a SnCO4(100) slab [I-4, tetragonal] (film thickness 7.3 Å) was studied in PBE+D3, where its electron affinity equals 5.76 eV.
Within r2SCAN, a 2D sheet of SiC [P-6m2, hexagonal] (1L nanosheet) is found to have an electron affinity of 2.27 eV. When SiC (4H, P63mc) is measured, the electron affinity is 3.8 eV (approximate value).
Within PBE+D3(BJ), the (010) surface of Al2O3 [Pbcn] (7.2 Å film) is found to have an electron affinity of 3.87 eV. When Al2O3 (amorphous) is measured, the electron affinity is 3 eV.
an AlBNAs(010) slab [Cm, monoclinic] (film thickness 5.3 Å) was studied in r2SCAN, where its electron affinity equals 3.73 eV.
Within PBE, a wurtzite GaAs(10-10) slab (film thickness 13.9 Å) is found to have an electron affinity of 3.85 eV. Experiment gives GaAs (F-43m) an electron affinity of 4.07 eV (300 K).
Within PBEsol+D3(BJ), a 2D sheet of InS [P63/mmc, hexagonal] (1L nanosheet) is found to have an electron affinity of 4.48 eV.
A 2D sheet of ordered SnS1.5Se0.5 [Pm, monoclinic] (1L nanosheet) was studied in PBE+D3(BJ) (remark: doubtful), where its electron affinity equals 5.33 eV.
The (110) surface of ZnTe [F-43m] (19.3 Å film) was studied in PBEsol, where its electron affinity equals 3.60 eV. Experiment gives ZnTe (zincblende, F-43m) an electron affinity of 3.53 eV.
an ordered Sn0.25Ge0.75(100) slab [Pmn21, orthorhombic] (slab thickness 4.2 Å, H-passivated) was studied in PBE, where its electron affinity equals 2.92 eV.
A 2D sheet of AlB3N4 was studied in PBEsol, where its electron affinity equals 1.27 eV.
a delafossite CuInO2(11-20) slab [R-3m, rhombohedral] (film thickness 5.0 Å) was studied in vdW-DF-cx, where its electron affinity equals 4.35 eV.
Within HSE06@PBE, the (001) surface of rock-salt PbSe [Fm-3m] (18.6 Å film) is found to have an electron affinity of 3.56 eV. In experiments on PbSe (Fm-3m), the electron affinity is 4.2 eV.
a Sc2GeHfO7(010) slab [Cm, monoclinic] (film thickness 13.2 Å) was studied in BLYP, where its electron affinity equals 2.65 eV.
Within PW91, a chalcopyrite CdGeAs2(110) slab (film thickness 8.4 Å) is found to have an electron affinity of 4.31 eV.
Within AM05, Si incorporated on the Ga sublattice in a sheet of GaTeCl (substitution level 1/12) (remark: doubtful) is found to have an electron affinity of 4.61 eV.
The (010) surface of SnSiO4 [Pc] (5.3 Å film) was studied in r2SCAN, where its electron affinity equals 5.36 eV.